DFT results

At the DFT (r2SCAN) level, ordered ZnTe0.5Se0.5 (space group R3m) shows a total magnetic moment per atom of 0.00 Bohr magnetons per atom.